{"formula": "BiInTe", "sg": "P-3m1", "xc": "HSE06", "ρ_calc [g/cm^3]": 6.60, "energy relative to the most stable decomposition products [meV atom⁻¹]": 27}
{"formula": "FeDyO3(1 2 1) surface", "sg": "Pnma", "xc": "r2SCAN+U", "specific surface energy [J/m²]": 1.37}
{"formula": "Tb3Co2Ge3", "sg": "Cmcm", "case": "wavelength: 633, thickness: 10", "xc": "r2SCAN", "yellowness (b*)": -1, "C*ab": 2, "fraction of incident solar radiation absorbed by a flat surface [%]": 51, "visible light transmission (VLT) at 10 nm film thickness [%]": 32, "spectral bandwidth of optical hyperbolicity [eV]": 0.00, "633 nm reflectivity contrast between light polarizations [points]": 4}
{"formula": "LiTi2S4", "sg": "C2/m", "xc": "r2SCAN+rVV10, from the Fermi surface", "mean free-carrier plasma frequency ωpl [eV]": 3.01}